Computed values

Calculations on the F-N complex (off-center substitutional F at the Ru site, interstitial N) in ruthenium (Ru) (P63/mmc) (supercell size: 96 sites) with DFT-r2SCAN yield a F–N separation in the most stable configuration found of 2.42 Å.